* Ba2Pd6SiP (R-3m): r²SCAN L* 74, CIE 1976 a* coordinate 2, CIELAB b* -1, chroma (C*_ab) 2
* FrSbS2 (C2/c): r2SCAN + SOC SOC-induced valence-band spin splitting 0.00 meV, valence-band spin-splitting constant 0.00 eV Å, spin-splitting energy ΔE (CB) 0.00 meV, conduction band spin splitting parameter α_c 0.00 eV Å
* Ba2Pd2SbAs (P-6m2): r2SCAN+rVV10 modulus of rigidity 24.5 GPa, Young's modulus E 64.9 GPa, transverse contraction ratio 0.33, theoretical density 6.80 g/cm^3, modulus of hydrostatic compression 59.2 GPa, universal elastic anisotropy (A_U) 0.49
* magnesium molybdenum sulfide MgMo3S4 (P-1): r²SCAN hole effective mass at 17° from the normal to the ab plane 1.3 m₀, m_h* (15° from a) 2.1 m₀, effective mass of holes at 23° to the b-axis 2.9 m₀